Simulation summary

[rev-vdW-DF2] WOCl4 on Ir(111) bearing a (2×2) quarter layer of O at fcc sites, coverage 0.98 per nm², intact (remark: partly dissociated, with a bond stretched by over 18%; at best metastable, as a reacted form is lower in r2SCAN+rVV10; a bond of the surface opens): shortest interfacial W-O bond, adsorbate W to substrate O = 1.81 Å